Calculated properties

clean W(110), reaction Hf(NMe2)4 → C8H23HfN4* + H* (by C-H scission; Hf(NMe2)4 = tetrakis(dimethylamido)hafnium) at a full inhibitor layer of HCOOH (bound by HCOOH → CHO2* + ½ H2; 7.4 per nm²), 1.48 nm² cell, gas at 10 Pa / transition-state theory on r2SCAN+rVV10 (remark: not checked against measurements; assumes that the H is carried off; the inhibitors move aside, over an unknown barrier; with estimated vibrations) / log10(net TOF / s⁻¹) at 150 °C, without competing reactions: -5.9 / log10(net TOF / s⁻¹) at 250 °C, without competing reactions: -6.1 / log10(net TOF / s⁻¹) at 350 °C, without competing reactions: -6.2
a-SiO$_2$ with a surface OH coverage of 4.1 per nm², reaction [C5H13O2Si]* + Mo(PhEt)2 → [C5H13O2Si]Mo(PhEt)* + PhEt (Mo(PhEt)2 = bis(ethylbenzene)molybdenum) at a full inhibitor layer of trimethoxy(propyl)silane (bound by Si(nPr)(OMe)3 + H* → SiC5H13O2* + CH4O; 2.8 per nm²), 1.45 nm² cell, gas at 10 Pa / transition-state theory on optB88-vdW//r2SCAN+rVV10 (remark: not checked against measurements; from a constrained structure, not a true saddle; one patch of a glass that a learned potential made; the slab has a lower form; with estimated vibrations) / log10(net TOF / s⁻¹) at 150 °C, without competing reactions: -24.9 / log10(net TOF / s⁻¹) at 250 °C, without competing reactions: -20.5 / log10(net TOF / s⁻¹) at 350 °C, without competing reactions: -17.5
clean Mo(110), reaction Mo(PhEt)2 → C16H19Mo* + H* (by C-H scission; Mo(PhEt)2 = bis(ethylbenzene)molybdenum) at a full inhibitor layer of bis(dimethylamino)dimethylsilane (bound by SiMe2(NMe2)2 → SiC6H17N2* + ½ H2; 2.0 per nm²), less one molecule per cell,, 1.54 nm² cell, gas at 10 Pa / transition-state theory on rev-vdW-DF2//r2SCAN+rVV10 (remark: not checked against measurements; a by-product's leaving isn't counted; a spectator ligand has slipped on or left its metal; a structure isn't fully relaxed; assumes that the H is carried off; with estimated vibrations) / log10(net TOF / s⁻¹) at 150 °C, without competing reactions: 4.2 / log10(net TOF / s⁻¹) at 250 °C, without competing reactions: 4.1 / log10(net TOF / s⁻¹) at 350 °C, without competing reactions: 4.1
amorphous Si$_3$N$_4$, surface groups: 4.3 NH$_2$/nm² + 4.3 NH/nm², reaction [C2F3O2]* + Hf(NMe2)4 → NMe2* + [C2F3O2]Hf(NMe2)3 (Hf(NMe2)4 = tetrakis(dimethylamido)hafnium) at a full inhibitor layer of CF3COOH (bound by CF3COOH + NH2* → C2O2F3* + NH3; 3.4 per nm²), 1.16 nm² cell, gas at 10 Pa / transition-state theory on optB88-vdW//r2SCAN+rVV10 (remark: not checked against measurements; an unconfirmed saddle; its edge-sharing tetrahedra may be unusually reactive; one patch of a glass that a learned potential made; the slab has a lower form; with estimated vibrations) / log10(net TOF / s⁻¹) at 150 °C, without competing reactions: -26.2 / log10(net TOF / s⁻¹) at 250 °C, without competing reactions: -22.3 / log10(net TOF / s⁻¹) at 350 °C, without competing reactions: -19.7
amorphous Al2O3 with 7.2 OH per nm², reaction O-H* + Mo(MeCp)(CO)2(NO) → O-Mo(CO)2(NO)* + MeCpH (Mo(MeCp)(CO)2(NO) = dicarbonyl(methylcyclopentadienyl)(nitrosyl)molybdenum) at a full inhibitor layer of acetylacetone (enol) (bound by Hacac + OH* → C5H7O2* + H2O; 3.6 per nm²), 1.11 nm² cell, gas at 10 Pa / transition-state theory on r2SCAN+rVV10 (remark: not checked against measurements; a surface atom is drawn up, over an unknown barrier; an unconfirmed saddle; one patch of a glass that a learned potential made; the slab has a lower form; with estimated vibrations) / log10(net TOF / s⁻¹) at 150 °C, without competing reactions: -28.3 / log10(net TOF / s⁻¹) at 250 °C, without competing reactions: -23.4 / log10(net TOF / s⁻¹) at 350 °C, without competing reactions: -20.0
clean Ru(0001), reaction Hf(NMe2)4 → Hf(NMe2)3* + NMe2* (Hf(NMe2)4 = tetrakis(dimethylamido)hafnium) at a full inhibitor layer of acetic acid (bound by AcOH → C2H3O2* + ½ H2; 7.6 per nm²), less one molecule per cell,, 1.57 nm² cell, gas at 10 Pa / transition-state theory on optB88-vdW//r2SCAN+rVV10 (remark: not checked against measurements; a surface atom is drawn up, over an unknown barrier; from a constrained structure, not a true saddle; the final products' energy is unknown; with estimated vibrations) / log10(net TOF / s⁻¹) at 150 °C, without competing reactions: -56.1 / log10(net TOF / s⁻¹) at 250 °C, without competing reactions: -46.6 / log10(net TOF / s⁻¹) at 350 °C, without competing reactions: -40.2
clean Cu(111), reaction Hf(OtBu)4 → C16H35HfO4* + H* (by C-H scission; Hf(OtBu)4 = tetrakis(tert-butoxo)hafnium), 1.48 nm² cell, gas at 10 Pa / transition-state theory on optB88-vdW//r2SCAN+rVV10 (remark: r2SCAN+rVV10 missed its lab check on sticking probabilities; assumes that the H is carried off) / log10(net TOF / s⁻¹) at 150 °C, without competing reactions: -5.2 / log10(net TOF / s⁻¹) at 250 °C, without competing reactions: -5.3 / log10(net TOF / s⁻¹) at 350 °C, without competing reactions: -5.3 / log10(net TOF / s⁻¹) at 450 °C, without competing reactions: -5.3
a-HfO$_2$ with a surface OH coverage of 6.7 per nm², reaction C3H9OSi* + H2 → C3H10OSi + H* at a full inhibitor layer of (dimethylamino)trimethylsilane (bound by SiMe3(NMe2) + H* → SiC3H9* + C2H7N; 2.5 per nm²), 1.19 nm² cell, gas at 10 Pa / transition-state theory on rev-vdW-DF2//r2SCAN+rVV10 (remark: r2SCAN+rVV10 missed its lab check on layers' densities and losses; one patch of a glass that a learned potential made) / log10(net TOF / s⁻¹) at 150 °C, without competing reactions: -17.0 / log10(net TOF / s⁻¹) at 250 °C, without competing reactions: -13.3 / log10(net TOF / s⁻¹) at 350 °C, without competing reactions: -10.9 / log10(net TOF / s⁻¹) at 450 °C, without competing reactions: -9.1
clean (100) surface of TiN, reaction [C5H9O2]* + Ru(tmm)(CO)3 → [C5H9O2]Ru(tmm)(CO)2* + CO (Ru(tmm)(CO)3 = tricarbonyl(trimethylenemethane)ruthenium) at a full inhibitor layer of pivalic acid (bound by tBuCOOH → C5H9O2* + ½ H2; 3.9 per nm²), less one molecule per cell,, 1.78 nm² cell, gas at 10 Pa / transition-state theory on r2SCAN+rVV10 (remark: not checked against measurements; from a constrained structure, not a true saddle; the final products' energy is unknown; with estimated vibrations) / log10(net TOF / s⁻¹) at 150 °C, without competing reactions: -64.4 / log10(net TOF / s⁻¹) at 250 °C, without competing reactions: -52.5 / log10(net TOF / s⁻¹) at 350 °C, without competing reactions: -44.4
amorphous TiO2 with 4.1 OH per nm², reaction O-H* + Ru(EtCp)2 → O-Ru(EtCp)* + EtCpH (Ru(EtCp)2 = bis(ethylcyclopentadienyl)ruthenium) at a full inhibitor layer of pyridine (bound by pyridine + H* → C5H6N*; 1.4 per nm²), 1.46 nm² cell, gas at 10 Pa / transition-state theory on rev-vdW-DF2//r2SCAN+rVV10 (remark: not checked against measurements; one patch of a glass that a learned potential made; the reference layer relaxed to a lower form; with estimated vibrations) / log10(net TOF / s⁻¹) at 150 °C, without competing reactions: -19.9 / log10(net TOF / s⁻¹) at 250 °C, without competing reactions: -16.4 / log10(net TOF / s⁻¹) at 350 °C, without competing reactions: -14.0